compound  system  functional  remark  quadrupole coupling eQVzz/h of ⁹¹Zr [MHz]
baddeleyite (zirconium dioxide)  defect pair of a niobium-for-zirconium substitution and an oxygen vacancy defect (Nb_Zr–Vac_O), charge -2, spin 1/2, on the O site with 4 Zr at a mean 2.21 Å, about C1 symmetry, nucleus: Zr with 7 O at 2.05 to 2.28 Å, 3.47 Å from the atom with the most spin  r2SCAN on HSE06 geometries  not checked against measurements  -17.4